compound; system; functional; remark; result
bare W(110); "reaction [C4H9S]* + SiH3(NiPr2) → NiPr2* + [C4H9S]SiH3 (SiH3(NiPr2) = (diisopropylamino)silane) at a full inhibitor layer of butanethiol (bound by BuSH → C4H9S* + ½ H2; 6.1 per nm²), less one molecule per cell,, 1.48 nm² cell, gas at 10 Pa"; transition-state theory on r²SCAN+rVV10; "not checked against measurements; from a constrained structure, not a true saddle; the reference layer relaxed to a lower form; with estimated vibrations"; "base-10 logarithm of the Arrhenius A factor for reaction from the adsorbed precursor state in s⁻¹ at 250 °C 12.0; lg(k/s⁻¹) for the reaction starting from the adsorbed state, 250 °C -15.4"
TiN(111) capped by 1 ML O in the next-layer N positions, with one in three O bearing H; reaction CoCp(CO)2 → Co(C5H5)(CO)* + CO (CoCp(CO)2 = dicarbonyl(cyclopentadienyl)cobalt), 0.93 nm² surface unit cell, gas-phase pressure of 10 Pa; transition-state theory on optB88-vdW//r²SCAN+rVV10; "r2SCAN+rVV10 missed its lab check on sticking probabilities; a lower path may exist; a structure isn't fully relaxed; with estimated vibrations"; lg(k/s⁻¹) for the reaction starting from the adsorbed state, 250 °C -4.3
amorphous HfO₂ with 6.7 OH per 100 Å² of surface; "reaction O-H* + HfCl4 → O-HfCl3* + HCl at a full inhibitor layer of dichlorodimethylsilane (bound by SiMe2Cl2 + H* → SiC2H6Cl* + HCl; 3.3 per nm²), less one molecule per cell,, 1.19 nm² surface unit cell, gas-phase pressure of 10 Pa"; transition-state theory on ωB97M-V//r²SCAN+rVV10; "not checked against measurements; one patch of a glass that a learned potential made; with estimated vibrations"; "Arrhenius E_a of the reaction from the adsorbed state at 250 °C 1.26 eV; lg(k/s⁻¹) for the reaction starting from the adsorbed state, 250 °C 1.0; log10 of the backward rate constant (s⁻¹) at 250 °C 8.9; log10 of the fraction of impinging molecules that react at 250 °C -3.6"
methylated amorphous SiO₂ as a model for SiOCH, with 2.8 Si–CH₃ nm⁻² and 1.4 OH nm⁻²; "reaction CCTBA → Co2(CO)5(C6H10)* + CO (CCTBA = dicobalt hexacarbonyl tert-butylacetylene) at a full inhibitor layer of (dimethylamino)trimethylsilane (bound by SiMe3(NMe2) + H* → SiC3H9* + C2H7N; 0.7 per nm²), 1.45 nm² periodic slab model"; r²SCAN+rVV10; "one patch of a glass that a learned potential made; the slab may have a lower form"; "reacting Co-O distance at the transition state 2.21 Å; reacting Co-C distance at the transition state 2.64 Å"
bare Ru(0001) slab; "reaction C3H7O* + H2 → iPrOH + H* at a full inhibitor layer of isopropanol (bound by iPrOH → C3H7O* + ½ H2; 3.8 per nm²), 1.57 nm² surface unit cell, gas-phase pressure of 10 Pa"; transition-state theory on rev-vdW-DF2//r²SCAN+rVV10; "r2SCAN+rVV10 missed its lab check on layers' densities and losses; a lower path may exist; the adsorbed molecule has a nearly broken bond"; "Arrhenius E_a of the reaction from the adsorbed state at 250 °C 0.56 eV; lg(k/s⁻¹) for the reaction starting from the adsorbed state, 250 °C 7.4"
bare Cu(100) slab; "reaction Ru(tmm)(CO)3 → Ru(tmm)(CO)2* + CO* (Ru(tmm)(CO)3 = tricarbonyl(trimethylenemethane)ruthenium) at a full inhibitor layer of butanethiol (bound by BuSH → C4H9S* + ½ H2; 5.9 per nm²), less one molecule per cell,, 1.01 nm² periodic slab model"; r²SCAN+rVV10; the reference layer relaxed to a lower form; "Bader partial charge on the reacting Cu atom in the transition-state structure 0.11 e; Bader partial charge on the reacting Ru atom in the transition-state structure 0.84 e; Bader partial charge on the reacting C atom in the transition-state structure 1.19 e"